{"formula": "LaSi2", "sg": "I41/amd", "case": "pair made of an interstitial O atom and a Si vacancy defect (O(i)–v(Si))", "xc": "PBEsol + defect scattering theory", "remark": "not checked against measurements", "orientationally averaged specific residual resistivity (dilute limit) [μΩ cm per at.%]": 29.2}
{"formula": "Al3Ir", "sg": "P63/mmc", "case": "pair made of an interstitial O atom and an Ir vacancy defect (O(i)–v(Ir))", "xc": "r²SCAN + defect scattering theory", "remark": "not checked against measurements; the lattice has imaginary phonons in one or more functionals; a host atom left its site as it relaxed; may depend on the cell's size", "orientationally averaged specific residual resistivity (dilute limit) [μΩ cm per at.%]": 91.9, "dilute-limit defect resistivity per at.% for current along a [μΩ cm per at.%]": 90.4, "residual resistivity increase per at.% of defects along [001], dilute limit [μΩ cm per at.%]": 94.9}
{"formula": "PtAl2", "sg": "Fm-3m", "case": "interstitial O next to a vacancy of Al", "xc": "RPBE + defect scattering theory", "remark": "not checked against measurements; a host atom left its site as it relaxed; spin-orbit coupling would change it; only metastable, as the same atoms are lower as a pair; another form has nearly the same energy", "residual resistivity increase per at.% of defects, dilute limit [μΩ cm per at.%]": 13.9}
{"formula": "Al3Ti", "sg": "I4/mmm", "case": "interstitial C next to a vacancy of Al, vacancy on the 2b Al site, D022 structure", "xc": "RPBE + defect scattering theory", "remark": "not checked against measurements; another form has nearly the same energy", "orientationally averaged specific residual resistivity (dilute limit) [μΩ cm per at.%]": 13.4}